At the rev-vdW-DF2//r²SCAN+rVV10 level, the reaction Ge2H6(g) → GeH3* + GeH3* (dissociative adsorption) at two top atoms that surface each other across a trough (bare Si and bare Si) on otherwise H-covered Si(110) (1.25 nm² cell) (remark: not checked against measurements) shows an E_ads before reaction (negative = bound) of -0.50 eV and a product energy referenced to the separated reactants of -2.33 eV. According to HSE06-D3(BJ)//r²SCAN+rVV10, the etch step (*O)2TiF2 + H2O(g) → (*O)TiF2(OH) + *OH (H2O breaking the Ti-O back bond; once the site has reacted with 1 HF; Ti in place of the reacting Si atom; the site also has a dative bond to *OH) on α-cristobalite SiO2(101) with 4.9 single silanols per nm² (1.63 nm² cell) (remark: not checked against measurements) has an adsorption energy E_ads before reaction (negative = exothermic) of -0.62 eV and a relative energy of the product (separated reactants = 0) of 0.10 eV. According to HSE06-D3(BJ)//r²SCAN+rVV10, the etch step (*Ge)3GeF + HF(g) → (*Ge)2GeF2 + *GeH (HF breaking the Ge-Ge back bond) on F-terminated Ge(111) (one F per surface Ge atom) (1.25 nm² surface cell) (remark: not checked against measurements; a structure isn't fully relaxed) has an adsorption energy E_ads before reaction (negative = exothermic) of -0.25 eV and a relative energy of the product (separated reactants = 0) of 0.72 eV. At the r²SCAN+rVV10 level, the reaction O-H* + HfCl4 → O-HfCl3* + HCl (first ligand exchange) on β-Si3N4(0001) terminated with 6.0 OH and 6.0 NH groups per nm² (1.50 nm² surface cell) (remark: not checked against measurements) shows an E_ads before reaction (negative = bound) of -1.03 eV, an energy of reaction between isolated reactants and isolated products of 0.27 eV, a reaction energy from separated reactants to separated products, best site found of -0.07 eV, a reaction energy ΔE, separated reactants → adsorbed products (before desorption) of -0.14 eV and an E_des of the gaseous product of 0.41 eV. At the r²SCAN+rVV10 level, the reaction Si2H6(g) → Si2H5* + H* (dissociative adsorption) at the two atoms of one dimer (bare Ge and bare Ge) on clean Ge/Si(001)-(2×1) surface with three Ge layers on top (2.36 nm² surface cell) (remark: not checked against measurements) shows an E_ads before reaction (negative = bound) of -0.55 eV and a product energy referenced to the separated reactants of -1.76 eV. According to RPBE//r²SCAN+rVV10, the ligand transfer O* + CCl4 → O-CCl3* + Cl*, which hands Cl to a top Mo atom (originally bonded to 6 O) on bare α-MoO3(010) (1.29 nm² cell) (remark: not checked against measurements; the slab may be too thin) has an E_ads before reaction (negative = bound) of 0.21 eV and an energy of reaction, separated reactants to product of 1.61 eV. At the HSE06-D3(BJ)//r²SCAN+rVV10 level, the reaction Ru(chd)(CO)3 → Ru(chd)(CO)2* + CO (neutral ligand's displacement; chd = 1,3-cyclohexadiene) on hydroxylated α-Al2O3(0001), with 15.3 bridging OH per nm² (1.37 nm² cell) (remark: not checked against measurements) shows an E_ads before reaction (negative = bound) of -0.85 eV, an energy of reaction between isolated reactants and isolated products of 0.98 eV, a reaction energy from separated reactants to separated products, best site found of 0.47 eV, a reaction energy ΔE, separated reactants → adsorbed products (before desorption) of 0.70 eV and an E_des of the gaseous product of 0.28 eV.